Si vacancy near the interface of a SiO2 layer on 4H-SiC(11-20), 2.3 Å into the 4H-SiC from interface 1, at a site bonded to 4 C by HISS (remark: one site in one model; the defect moves or rebonds away from this site; its rebonding leaves an atom further out short of a bond; a broken-symmetry spin state; the same calculation in HSE06 missed its lab check) => transition level above valence band of 4H-SiC (+1/0) 2.17 eV